Computed values

PBEsol against the same mixture relaxed again run on cubic Cs₃F₆La (Ia-3), compare: mixture finished: energy in PBEsol above the mixture of its competing phases = 18 meV per atom
hybrid DFT (HSE06) run on orthorhombic Mg₂O₃Zn (Cmc2₁) finished: calculated least direct gap = 4.34 eV
hybrid DFT (HSE06) run on monoclinic CaGaO₆SrTa (Pc) finished: calculated band gap = 5.98 eV
r²SCAN+rVV10 run on tetragonal thallium(I) fluoride (P4/nmm) finished: density = 9.12 g/cm³, cohesive energy = 3.51 eV/atom; vs experiment: TlF (Pbcm): cohesive energy = 582 kJ/mol (heats of formation); TlF (α): density = 8.36 g/cm³
r²SCAN+U+rVV10 run on monoclinic Al₁₆Cu₁₇O₄₂Si₄ (Cm) finished: density = 4.74 g/cm³, energy above competing phases = 34 meV/atom, states at Fermi level = 0.11 per eV per atom
r²SCAN+rVV10 run on monoclinic Bi₂ClCuHf₄S₁₁ (P2₁/m) finished: net moment = 0.00 μB/atom
r²SCAN+rVV10 run on GdAu15Se16 (P2/m), (101) surface (remark: may be polar) finished: surface energy = 0.56 J/m2
r²SCAN+rVV10 run on BaCaAl4Si4O16 (P-3) finished: mean surface energy of the equilibrium shape = 1.03 J/m², share of the equilibrium shape on its main form of face = 70 %, flatness of the equilibrium shape = 1.31, elongation of the equilibrium shape = 1, sphericity of the equilibrium shape = 0.87, formation energy of a 5 nm particle = -3.163 eV per atom
DFT (r2SCAN) run on RbSc15O4 (P-6m2) finished: shear modulus = 44 GPa, Young's modulus = 108 GPa
DFT (r2SCAN) run on monoclinic O₁₂Ti₅Zr (Cm) finished: net moment = 0.00 μB/atom
r²SCAN+rVV10 run on orthorhombic AgCsLa₂Te₄ (Cmcm) finished: bulk modulus = 34 GPa
DFT (r2SCAN) run on monoclinic Au₇Cu₁₁Si₂ (Cm) finished: energy of formation = -0.03 eV/atom